{"compound": "O vacancy in the vicinity of the a-SiO2/a-Al2O3 interface", "system": "5.2 Å into the a-Al2O3 from interface 1", "method": "r²SCAN", "remark": "one site in one model; a metastable level in HSE06; the glass itself may hold the carrier; includes a wider rearrangement of the stack; the carrier is trapped on other atoms nearby; a lower structure may be missing; the same calculation in HSE06 missed its lab check", "(+2/+1) charge transition level above the a-Al2O3 VBM [eV]": 3.92}